Calculated properties

According to r2SCAN, rhombohedral V$_2$Te$_3$ (R-3c, rhombohedral) has a J$_s$ of 0.38 T and a degree of spin polarisation at the Fermi energy of 94 %.

At the r2SCAN+U level, orthorhombic TlHg$_2$MoF$_6$ (Immm, orthorhombic) shows a J$_s$ of 0.054 T.